Simulation summary

Crystal; Symmetry; Theory; Remark; Net moment [μB/atom]
orthorhombic CuB4O7; Cmcm; HSE06; -; 0.00
pyrochlore Sm2Zr2O7; -; HSE06; 4f moments left out; 0.00
clinohedrite (CaZnSiO4·H2O); -; r2SCAN+rVV10; -; 0.00
triclinic PdSe4S2I2; P-1; optB86b-vdW; -; 0.00